First-principles data

- AsBi₃Ga₃In (Amm2, no. 38), ε_biax = -0.5% in the (001) plane: MACE-MPA-0+D3(BJ) (machine-learned potential) E_strain 0.218 meV/atom, average in-plane normal stress (+ tensile, − compressive) -0.231 GPa
- NiAs-type magnesium telluride (P6₃/mmc, no. 194), +1.5% shear, axes [11̄00] and [112̄0]: BEEF-vdW E_strain 0.388 meV/atom, τ 0.306 GPa
- ordered Cd₀.₇₅Hg₀.₂₅S₀.₅Se₀.₅ (R3m, no. 160), +2.25% shear, axes [0001] and [112̄0]: DFT-r2SCAN E_strain 0.573 meV/atom, τ 0.300 GPa
- cobalt silicide Co₃Si (P6₃/mmc, no. 194), ε_biax = +1% in the (101̄0) plane: PET-MAD-S 1.6 (machine-learned potential) E_strain 2.937 meV/atom, average in-plane normal stress (+ tensile, − compressive) 4.628 GPa
- 2H-MoTe2 (P63/mmc), +1% uniaxial strain along [11-20]: r²SCAN+rVV10 E_strain 0.855 meV/atom, σ_uniaxial (tensile > 0) 1.130 GPa
- Al₆N₅P (P31m, no. 157), under biaxial strain of +2.4% in the (0001) plane, other dimensions fixed: LAK E_strain 18.11 meV/atom, average in-plane normal stress (+ tensile, − compressive) 9.830 GPa
- Mg2GeO4 (Fd-3m), +2.4% uniaxial strain along [001]: DFT-r2SCAN E_strain 3.761 meV/atom, σ_uniaxial (tensile > 0) 5.376 GPa
- B₂O₆PtSr (R3̄, no. 148), ε_biax = +1% in the (112̄0) plane: DFT-PBEsol E_strain 1.365 meV/atom, average in-plane normal stress (+ tensile, − compressive) 1.905 GPa